Compound; System; Method; Remark; ⁶⁷Zn quadrupole coupling constant (C_Q) [MHz]
amorphous Ga-Zn oxide (Ga:Zn = 1:1); Zn atom (bonded to 4 O at 1.88 to 2.07 Å), defect-free, quenched sample 8; LAK on r²SCAN geometries; "such values missed their lab check; a learned potential made the glass"; 25.6
amorphous In-Zn mixed oxide with a molar In-to-Zn ratio of 1:3; "Zn atom (bonded to 4 O; 2.97 Å from the defect) at interstitial H (charge -1; as a hydroxyl; nearest metals Zn at 2.4 Å, Zn at 2.4 Å, Zn at 2.7 Å, Zn at 2.8 Å and Zn at 2.9 Å)"; LAK on r²SCAN geometries; "such values missed their lab check; a learned potential made the glass; it may ionize in a larger cell; metals trap two of the electrons, and in HSE06 such forms are almost never as stable as charge +1; includes a lasting rearrangement of the glass"; -16.0